First-principles data

Q: What does DFT-PBEsol give for a neutral N vacancy (site 3 of 3) in ZrNb5N6 in P-6m2 (48-atom cell, from the pure elements)?
A: The formation enthalpy is 3.20 eV.

Q: What does DFT-HSE06 give for a neutral missing chlorine atom in RbMgIrCl₆ in P312 (supercell size: 27 atoms, reference: pure elements) (remark: doubtful: it includes the strain energy of another functional's geometry)?
A: The formation enthalpy is 2.74 eV.

Q: What does DFT-r2SCAN give for a neutral missing arsenic atom (site 3 of 4) in Ga₂AlPAs₂ in P3m1 (supercell size: 48 atoms, reference: pure elements)?
A: The formation enthalpy is 4.32 eV.

Q: What does r2SCAN+D3(BJ) give for a neutral yttrium-on-indium antisite defect (site 1 of 2) in YSc₃In₂N₆ in P3m1 (supercell size: 48 atoms, reference: pure elements)?
A: The formation enthalpy is -3.95 eV.

Task: estimate the DFT-HSE06 result for a neutral Si-on-Au antisite in Ba2AuSi in R3m (28-atom cell, from the pure elements) (remark: doubtful: it includes the strain energy of another functional's geometry).
Answer: formation enthalpy 0.63 eV

Task: estimate the DFT-r2SCAN result for a neutral Cu-on-Sc antisite (6-fold site) in CsSc3Cu2Te6 in C2/m (36-atom cell, from the pure elements).
Answer: formation enthalpy 4.56 eV

Task: estimate the r2SCAN+SOC result for a neutral In vacancy in MgIr2In in Fm-3m (32-atom cell, from the pure elements) (remark: doubtful).
Answer: formation enthalpy 4.31 eV

Q: What does r2SCAN+SOC give for the neutral tin self-interstitial in Sc₃SnN₂ in P6₃/mmc (supercell size: 36 atoms, reference: pure elements)?
A: The formation enthalpy is 5.98 eV.

Task: estimate the DFT-PBEsol result for a neutral Co vacancy (12-fold site) in Co9B2Si4 in I-42m (30-atom cell, from the pure elements).
Answer: formation enthalpy 1.41 eV

Q: What does DFT-HSE06 give for a neutral yttrium-on-sodium antisite defect in NaYCoWO₆ in P2₁ (supercell size: 40 atoms, reference: pure elements) (remark: doubtful: it includes the strain energy of another functional's geometry)?
A: The formation enthalpy is -1.34 eV.

Task: estimate the vdW-DF3-opt1 result for a neutral La vacancy (3-fold site) in La8As5P in I-4 (28-atom cell, from the pure elements) (remark: doubtful: it includes the strain energy of another functional's geometry).
Answer: formation enthalpy 2.06 eV

Task: estimate the DFT-r2SCAN result for a neutral missing lanthanum atom in LaRhGa in P4/nmm (supercell size: 24 atoms, reference: pure elements).
Answer: formation enthalpy 2.92 eV

Task: estimate the DFT-r2SCAN result for a neutral missing silver atom (site 5 of 5) in Ag₉Cu in Pmmm (40-atom supercell, Cu-rich conditions).
Answer: formation enthalpy 0.87 eV

Q: What does DFT-HSE06 give for a neutral missing copper atom (site 1 of 3) in Ba₂Cu₄GeSb₃ in P4̄m2 (supercell size: 30 atoms, reference: pure elements) (remark: doubtful: it includes the strain energy of another functional's geometry)?
A: The formation enthalpy is 0.77 eV.

Q: What does TM give for a neutral rhodium-on-zirconium antisite defect in Zr₄RhGa in I422 (supercell size: 24 atoms, reference: pure elements) (remark: doubtful: it includes the strain energy of another functional's geometry)?
A: The formation enthalpy is 0.14 eV.

Q: What does DFT-PBEsol give for a neutral indium-on-hafnium antisite defect in MgIn₂HfO₆ in R3 (supercell size: 40 atoms, reference: pure elements)?
A: The formation enthalpy is 7.48 eV.

Task: estimate the DFT-HSE06 result for a neutral Cu vacancy (site 2 of 2) in TaRhCu2 in I-4m2 (36-atom cell, from the pure elements) (remark: doubtful: it includes the strain energy of another functional's geometry).
Answer: formation enthalpy 1.39 eV

Q: What does DFT-r2SCAN give for a neutral missing oxygen atom (3-fold site) in BaVS₂O₈ in R3̄ (supercell size: 36 atoms, reference: pure elements)?
A: The formation enthalpy is 3.13 eV.

Q: What does DFT-PBEsol give for a neutral missing indium atom (site 1 of 3) in Mg₂In₅Bi in Pbam (supercell size: 32 atoms, reference: pure elements)?
A: The formation enthalpy is 0.39 eV.

Q: What does DFT-HSE06 give for a neutral zirconium-on-palladium antisite defect in ZrTi₂PdO in I4/mcm (supercell size: 30 atoms, reference: pure elements) (remark: doubtful: it includes the strain energy of another functional's geometry)?
A: The formation enthalpy is 2.60 eV.

Q: What does DFT-PBEsol give for a neutral manganese-on-silicon antisite defect in Mn₃Si in Pmmn (32-atom supercell, Mn-rich conditions) (remark: doubtful)?
A: The formation enthalpy is -0.02 eV.

Task: estimate the SCAN+rVV10 result for a neutral titanium-on-hafnium antisite defect in HfTiGe in P4/nmm (supercell size: 24 atoms, reference: pure elements) (remark: doubtful: it includes the strain energy of another functional's geometry).
Answer: formation enthalpy 0.40 eV

Q: What does DFT-r2SCAN give for a neutral germanium-on-nickel antisite defect in Ni₂HfGe₂ in I4/mmm (supercell size: 25 atoms, reference: pure elements)?
A: The formation enthalpy is 2.39 eV.

Task: estimate the PET-MAD-S 1.6 (machine-learned potential) result for a neutral missing silicon atom (next to 4 Si) in Si₃C in P3̄m1 (32-atom supercell, Si-rich conditions).
Answer: formation enthalpy 0.65 eV

Q: What does DFT-r2SCAN give for a neutral potassium-on-rubidium antisite defect in Rb₂KPdF₆ in I4/m (supercell size: 30 atoms, reference: pure elements)?
A: The formation enthalpy is 0.11 eV.

Q: What does PET-MAD-S 1.6 (machine-learned potential) give for a neutral Pt vacancy (site 4 of 5) in Pt5Cu3 in P1 (24-atom cell, Cu-rich)?
A: The formation enthalpy is 1.08 eV.

Task: estimate the DFT-r2SCAN result for a neutral titanium-on-tungsten antisite defect in Ti₂W in P3̄m1 (27-atom supercell, Ti-rich conditions).
Answer: formation enthalpy 0.32 eV

Task: estimate the DFT-HSE06 result for a neutral magnesium-on-gallium antisite defect in MgYGaS₄ in Imma (supercell size: 28 atoms, reference: pure elements) (remark: doubtful: it includes the strain energy of another functional's geometry).
Answer: formation enthalpy 0.25 eV

Task: estimate the DFT-HSE06 result for a neutral tellurium-on-selenium antisite defect in BaTeSe₂ in C2/c (supercell size: 32 atoms, reference: pure elements) (remark: doubtful: it includes the strain energy of another functional's geometry).
Answer: formation enthalpy 0.53 eV

Q: What does DFT-r2SCAN give for a neutral missing vanadium atom in V₂MoB₆ in P6/mmm (supercell size: 54 atoms, reference: pure elements)?
A: The formation enthalpy is 1.59 eV.

Task: estimate the revTPSS result for a neutral gallium-on-magnesium antisite defect (next to 8 Au, 2 Ga and 4 Mg) in Mg₅Au₆Ga in C2/m (supercell size: 24 atoms, reference: pure elements) (remark: doubtful: it includes the strain energy of another functional's geometry).
Answer: formation enthalpy 0.79 eV

Task: estimate the DFT-PBEsol result for a neutral calcium-on-palladium antisite defect (site 2 of 3) in Ca₂Pd₄CuAs₃ in P4̄m2 (supercell size: 30 atoms, reference: pure elements).
Answer: formation enthalpy -0.35 eV